First-principles data

revTPSS gives beryllium selenide (BeSe) [P42/mnm, no. 136] a total energy per atom referenced to the wurtzite (B4) structure of 56.07 meV per atom.

r2SCAN+D3(BJ) predicts that cadmium telluride (CdTe) has a total energy per atom referenced to the wurtzite (B4) structure of -3.26 meV per atom.

DFT-PBEsol gives zinc oxide (ZnO) [P63/mmc, no. 194] (remark: doubtful: it includes the strain energy of another functional's geometry) a total energy per atom referenced to the wurtzite (B4) structure of 273.5 meV per atom.

PET-OMat-S (machine-learned potential) gives h-boron nitride [P63/mmc, no. 194] (started as P63/mmc) (remark: doubtful: it includes the strain energy of another functional's geometry) a total energy per atom referenced to the wurtzite (B4) structure of -61.92 meV per atom.

DFT-PBEsol gives indium nitride (InN) [P63/mmc, no. 194] a total energy per atom referenced to the wurtzite (B4) structure of 334.6 meV per atom.

PET-OMat-S (machine-learned potential) gives indium antimonide (InSb) [Immm, no. 71] a total energy per atom referenced to the wurtzite (B4) structure of 110.9 meV per atom.

SevenNet-0 (machine-learned potential) gives cadmium sulphide (CdS) [P-6m2, no. 187] (remark: doubtful: it includes the strain energy of another functional's geometry) a total energy per atom referenced to the wurtzite (B4) structure of 257.4 meV per atom.

PET-MAD-S 1.6+D3(BJ) (machine-learned potential) predicts that zinc-blende GaN [F-43m] has a total energy per atom referenced to the wurtzite (B4) structure of 2.85 meV per atom.

GFN1-xTB (tight binding) predicts that gallium phosphide (GaP) [R-3m, no. 166] has a total energy per atom referenced to the wurtzite (B4) structure of 143.4 meV per atom.

SCAN gives layered hexagonal aluminum nitride [P63/mmc, no. 194] (started as P63/mmc) a total energy per atom referenced to the wurtzite (B4) structure of 109.2 meV per atom.

DFT (LDA) gives zincblende copper(I) chloride [F-43m, no. 216] (started as zinc blende) (remark: doubtful: it includes the strain energy of another functional's geometry) a total energy per atom referenced to the wurtzite (B4) structure of -0.33 meV per atom.

DFT-PBE predicts that magnesium oxide (MgO) has a total energy per atom referenced to the wurtzite (B4) structure of -72.02 meV per atom.

PET-MAD-S 1.6 (machine-learned potential) predicts that zincblende cadmium selenide has a total energy per atom referenced to the wurtzite (B4) structure of -0.02 meV per atom.

SevenNet-0 (machine-learned potential) gives NaCl-type tungsten mononitride a total energy per atom referenced to the wurtzite (B4) structure of 391.4 meV per atom.

DFT-r2SCAN gives MnN [Fm-3m] (remark: not the ground state; doubtful: it includes the strain energy of another functional's geometry) a total energy per atom referenced to the wurtzite (B4) structure of -250.2 meV per atom.

PET-OMat-S (machine-learned potential) predicts that boron phosphide (BP) [P-6m2, no. 187] has a total energy per atom referenced to the wurtzite (B4) structure of 1305 meV per atom.